DFT results

[WC] tetragonal AtH2Na3 (space group I4/mmm, tetragonal), under biaxial strain of -2% in the (001) plane: computed E_g (direct) = 3.606 eV